First-principles data

| Compound | Symmetry | Theory | Heat of formation [eV atom⁻¹] |
|---|---|---|---|
| monoclinic ordered Sc0.75Al0.25N | P21/m | PET-OMAD-S (machine-learned potential) | -1.86 |
| Al5As2Sb3 | R3m | PET-MAD-S 1.6 (machine-learned potential) | -0.36 |